rev-vdW-DF2//r2SCAN+rVV10 run on amorphous SiO₂ surface with an OH density of 4.1 nm⁻², etch step (*O)2Si(OH)2 + HCl(g) → (*O)2SiCl(OH) + H2O(g) (HCl replacing OH), initial d(Si–O) = 1.60, 1.63, 1.64, 1.64 Å at one Si site, 1.45 nm² supercell (remark: not checked against measurements; one patch of a glass that a learned potential made; one site of one small amorphous model; the surface is metastable, as it has a lower form) finished: pre-reaction adsorption energy, negative for a bound state = -0.30 eV, reaction energy from the separated reactants to the separated products = 0.33 eV, reaction energy before product desorption, relative to the separated reactants = 0.33 eV, ΔE_des of the gaseous product = -0.01 eV
HSE06-D3(BJ)//r2SCAN+rVV10 run on H-passivated Si(100)-(2×1), each dimer atom bonded to one H, reaction Si-H* + MoCl5 → Si-Cl* + MoHCl4 (ligand's swap with surface hydrogen), cell cross-section 1.18 nm² parallel to the surface (remark: not checked against measurements) finished: adsorption energy prior to reaction, negative for binding = -1.00 eV, reaction energy from separated reactants to separated products = -0.37 eV, reaction energy ΔE, separated reactants → adsorbed products (before desorption) = -0.95 eV, energy of desorption of the gaseous product = 0.58 eV
HSE06-D3(BJ)//r2SCAN+rVV10 run on otherwise H-terminated Si(001)-(2×1) with rebonded SB steps, reaction AsH3(g) → AsH2* + H* (dissociative adsorption; AsH2 goes to the Si atom and H to the Ge atom) at two neighbouring rebonded atoms at a step's foot (bare Si and bare Ge), cell cross-section 4.73 nm² parallel to the surface (remark: not checked against measurements) finished: adsorption energy prior to reaction, negative for binding = -1.08 eV, reaction energy relative to the separated reactants = -2.55 eV